Simulation summary

Calculations on a C dangling bond (backed by three C, a C on a Si site of the top layer) with added NH2 near the interface of SiO2 on the polar faces of 4H-SiC (model 4) (in the 4H-SiC, 1.1 Å away from interface 1 with SiO2, Si face (0001)) with HISS (remark: one site in one model; a lower structure may be missing; the defect moves or rebonds away from this site; its depth differs with its charge; the same calculation in HSE06 missed its lab check) yield a Fermi level above the 4H-SiC VBM at which charge states +1 and 0 have equal formation energy of 0.99 eV.